Computed values

Formula	Space group	Theory	Remark	Result
Rb2Sb2OSe3	P1	MACE-MPA-0 (machine-learned potential)	without LO-TO splitting	highest phonon wavenumber at q = 0 (without LO–TO splitting) 503 cm-1
GdO2	C2/m	SevenNet-l3i5 (machine-learned potential)	-	average volume per atom 13.8 Å^3/atom